First-principles data

Q: What does r²SCAN give for Sc5NO5 (C2/m)?
A: The lattice constant a is 9.940 Å, the lattice constant b is 4.353 Å and the lattice constant c is 6.235 Å.

Q: What does GGA-PBEsol give for platinum at the iron position (next to 4 Fe and 4 Ga) in Fe<sub>3</sub>Co<sub>3</sub>Ga<sub>2</sub> (Pmmm) (8.33% Pt doping)?
A: The density of states within about 0.4 eV of the Fermi level is 0.722 states/eV per atom, the spin polarisation near the Fermi level is -18.88 %, the net spin moment of the cell is 38.9 μB and the largest spin moment on one atom is 2.732 μB.

Q: What does r²SCAN give for iron at the vanadium position in Ta<sub>2</sub>NbVN<sub>4</sub> (P-6m2) (1/4 substitution)?
A: The lattice constant a is 2.914 Å, the lattice constant c is 11.25 Å, the mean distance from the doped site to its 6 nearest neighbours is 2.193 Å and the change in volume per atom is 0.536 %.

Q: What does GGA-PBEsol give for bromine at the selenium position (site 5 of 5) in Hg<sub>6</sub>SSe<sub>5</sub> (P1) (1/10 substitution)?
A: The calculated gap between filled and empty levels is 0.000 eV.

Task: estimate the HSE result for Sc<sub>2</sub>SbBi (Pbcm).
Answer: calculated band gap 0.0 eV

Q: What does BEEF-vdW give for antimony at the selenium position (site 2 of 3) in InGa<sub>3</sub>TeSe<sub>3</sub> (P3m1) (1/12 substitution) (remark: doubtful: the moment doesn't fit the electron count, so bands are partly filled on this k-mesh)?
A: The net spin moment of the cell is 0.556 μB and the largest spin moment on one atom is 0.055 μB.

Task: estimate the PET-MAD-S 1.6 (machine-learned potential) result for Zr<sub>4</sub>TaN<sub>4</sub> (I4/m).
Answer: bulk modulus 213 GPa

Task: estimate the GGA-PBEsol result for RbHgBr<sub>3</sub> (C2/m).
Answer: hole mass (harmonic mean over directions) 0.945 m_e, shear modulus (Hill average) 4.31 GPa, Young's modulus (Hill average) 11.23 GPa, Poisson's ratio (Hill average) 0.304 and longitudinal speed of sound in a polycrystal 1.778 km/s

Q: What does PBEsol+SOC give for the neutral selenium self-interstitial in CsKSeF<sub>6</sub> (P312) (supercell of 27 atoms) (remark: doubtful: the moment doesn't fit the electron count, so bands are partly filled on this k-mesh)?
A: The net spin moment of the cell is 1.839 μB, the largest spin moment on one atom is 0.969 μB and the largest orbital moment on one atom, in size is 0.042 μB.

Task: estimate the r²SCAN result for Ti<sub>3</sub>NTe (Cmcm).
Answer: density of states within about 0.4 eV of the Fermi level 0.680 states/eV per atom

Task: estimate the HSE result for the neutral indium vacancy in BaAgInP<sub>2</sub> (C2/m) (30-atom cell, μ<sub>i</sub> = μ<sub>i</sub>(pure element)) (remark: doubtful: it includes the strain energy of another functional's geometry).
Answer: formation energy 2.8 eV

Task: estimate the r²SCAN result for platinum at the titanium position in NiAs-type titanium monosulfide (1/18 substitution).
Answer: density of states within about 0.4 eV of the Fermi level 0.658 states/eV per atom

Task: estimate the HISS result for Zr<sub>3</sub>Pd<sub>4</sub>P<sub>4</sub> (Immm).
Answer: density of states within about 0.4 eV of the Fermi level 0.249 states/eV per atom

Task: estimate the GGA-PBEsol result for PdSbF<sub>6</sub> (Fm-3m).
Answer: lowest optical phonon at the zone centre (negative if imaginary) 39.54 cm⁻¹

Task: estimate the PET-MAD-S 1.6 (machine-learned potential) result for the (110) surface of Fr2NiCl6 (Fm-3m) (14.5 Å film).
Answer: surface energy 0.2 J/m²

Task: estimate the PBEsol+SOC result for LaYCo<sub>2</sub> (Amm2).
Answer: calculated band gap 0.0 eV

Q: What does GGA-PBEsol give for the TaCo<sub>2</sub>Al<sub>5</sub> (100) surface (I4/mmm) (7.8 Å thin film)?
A: The density of states within about 0.2 eV of the Fermi level is 0.821 states/eV per atom.

Task: estimate the DD-RSH-CAM result for iron at the molybdenum position in scheelite-type barium molybdate (I4<sub>1</sub>/a) (1/4 substitution).
Answer: calculated widest gap near the Fermi level 5.172 eV, calculated gap between filled and empty levels 5.172 eV, net spin moment of the cell 2 μB and largest spin moment on one atom 3.075 μB
Experiment gives undoped BaMoO4 (scheelite, I41/a) an optical gap of 4.3 eV (powder, solid-state synthesis at 900 C, crystallite size 154 nm, UV-Vis absorption).

Task: estimate the DFT-LDA result for Ba substituting for Nb in NbTe4 (C2/c) (1 in 6) (remark: doubtful: it includes the strain energy of another functional's geometry).
Answer: substitution energy -0.4 eV

Task: estimate the r²SCAN result for tin at the scandium position (15-fold site) in Sc<sub>5</sub>Si<sub>3</sub> (P6<sub>3</sub>/mcm) (1/20 substitution).
Answer: lattice constant a 7.882 Å, lattice constant c 5.829 Å, mean distance from the doped site to its 15 nearest neighbours 3.298 Å and change in volume per atom -0.242 %

Task: estimate the PET-OMAD-S (machine-learned potential) result for Cd<sub>4</sub>HgSTe<sub>4</sub> (R3m).
Answer: volume 32 Å³ per atom

Task: estimate the HISS+SOC result for the (001) surface of TlCO2H (Pnna) (5.8 Å film).
Answer: calculated band gap 4.3 eV

Q: What does r²SCAN give for nickel at the rhodium position in BaRh<sub>3</sub>B<sub>2</sub> (P6/mmm) (1/18 substitution)?
A: The density of states within about 0.4 eV of the Fermi level is 0.325 states/eV per atom.

Task: estimate the DFT-LDA result for a (0001) thin film of Ir<sub>3</sub>Rh (thickness ≈ 11 Å, Cu substituted for the outermost Ir).
Answer: work function 5.0 eV